DFT results

Formula, Space group, Theory, V/N [Å3/atom]
monoclinic CdHgSeS, Cc, r2SCAN, 27.4